crystal	space group	system	functional	result	measured
BaGe₂O₅ (barium digermanate)	Cmce, No. 64	-	r2SCAN+rVV10	maximum acousto-optic figure of merit M2 for longitudinal waves 1.63 10⁻¹⁵ s³/kg; largest Brillouin scattering figure of merit n⁷p²/ρv 45.7 10⁻⁹ m² s/kg; pressure derivative of the average refractive index (dn/dP) 1.67 10⁻³ per GPa; highest photoelastic stress coefficient 2.22 per TPa	-
SrIn₂As₂	P6₃/mmc, No. 194	(101̄0) slab	r2SCAN+rVV10	vacuum work function 3.4 eV	-
AsSe₂	C2, No. 5	-	r2SCAN+D4	aa component of the lattice thermal conductivity tensor at 300 K (BTE with r2SCAN force constants) 1.28 W/m-K; κ_lat,b (300 K, BTE, r2SCAN) 1.05 W/m-K; κL along c at 300 K (r2SCAN-BTE) 0.58 W/m-K; τ_4ph⁻¹/τ_tot⁻¹ for heat-carrying modes (r2SCAN-BTE, T = 300 K) 17.2 %; Λ50 at 300 K (phonon BTE, r2SCAN) 9.1 nm; directionally averaged lattice thermal conductivity κl at 300 K for a monoisotopic composition (Peierls–Boltzmann equation, r2SCAN) 0.87 W/m-K	-
Sc2SeS2	Immm	-	DFT-r2SCAN	κL along c at 300 K (r2SCAN-BTE) 7.31 W/m-K	-
YNiIn	P6̄2m, No. 189	-	phonons alone in r2SCAN, at 300 K	300 K mean free path of conduction electrons 3.8 nm; intrinsic (phonon-limited) resistivity ρe-ph at T = 300 K (r²SCAN plus SOC correction, if any) 47.06 micro-ohm cm	-
Sr4GaON3	Pbca	(010) surface	DFT-r2SCAN	valence band maximum below the vacuum level 2.3 eV	-
ordered Hf₀.₅Ti₂.₅C₂	Cm, No. 8	-	DFT-r2SCAN	average interband ε2 from 800 to 2500 nm 22.0; spectrally averaged (700–1350 nm) volume-normalised absorption of a small nanosphere in water 5.9 μm² per μm³; spectrally averaged (400–700 nm) volume-normalised absorption of a small nanosphere in water 14.9 μm² per μm³	-
CdCoP₂O₇	C2, No. 5	-	r2SCAN+U	mass density 4.53 g/cm³; decomposition energy (negative if stable) 1 meV per atom	-
Ba₂BiInSe₅	Cmc2₁, No. 36	-	Boltzmann equation in r2SCAN	wave-like tunneling fraction of the lattice thermal conductivity at 300 K from the Boltzmann transport equation with r2SCAN 13.75 %; κph anisotropy (most conductive over least conductive direction) at T = 300 K in r2SCAN 3.07; minimum over directions of the r2SCAN lattice thermal conductivity (LTC) at 300 K 0.59 W/m-K; mean relative phonon linewidth at 300 K (r2SCAN) 2.7 %; BTE-calculated mean phonon thermal conductivity κph at 300 K using the r²SCAN functional 1.04 W/m-K	-
Mn₂Co₄NiSiB₂	P4/mbm, No. 127	(110) slab	DFT-r2SCAN	surface formation energy 2.5 J m-2	-
Ba₄SnSb	I4mm, No. 107	-	r2SCAN+rVV10	formation energy -0.9 eV/atom	-
Sr₃Pd₂Au₃	Cmcm, No. 63	-	DFT-PBEsol	formation energy -0.6 eV/atom	-
Ca6Bi3O	Cc	(11-1) surface	r2SCAN+rVV10	surface formation energy 0.7 J m-2	-
Ti3TlN	Pm-3m	(310) surface	DFT-PBEsol	surface formation energy 2.1 J m-2	-
zinc-blende ZnO	-	(110) slab	DFT-r2SCAN	valence band maximum below the vacuum level 6.1 eV	ZnO (P63mc): ionisation energy 7.82 eV (photothreshold)
SrCuN	Pnma, No. 62	-	DFT-HSE06	calculated minimum direct band gap 1.14 eV	-